First-principles data

Q: What does r2SCAN+rVV10 give for ClIW [P1, triclinic] (non-spin-polarized)?
A: The crystallographic density D_x is 6.95 g/cm³ and the energy of cohesion is 4.28 eV atom⁻¹.

Q: What does r2SCAN give for Ca2MnS3 [P-3m1, trigonal]?
A: The crystallographic density D_x is 3.03 g/cm³ and the energy of cohesion is 4.67 eV atom⁻¹.